* CdZn3Ru2Ti6 in I4mm: AM05 (remark: doubtful: it includes the strain energy of another functional's geometry) E_mix (ref. Ti3RuZn2 and Ti3RuCd2, both P4/mmm) 15.78 meV per atom